Simulation summary

[r2SCAN+rVV10] single Mo atom adsorbed on the Ta(110) surface at a biaxial tensile strain of 3%: adatom–Ta bond length (shortest) at the lowest-barrier diffusion transition state = 2.42 angstrom, height h at the TS of the most favorable hop, above the top atom of the clean surface = 1.81 angstrom, Bader charge at the saddle point of the lowest-barrier hop = -0.44 e, abs(μ_spin) on the adatom (Hirshfeld, easiest-hop saddle) = 0.90 μ_B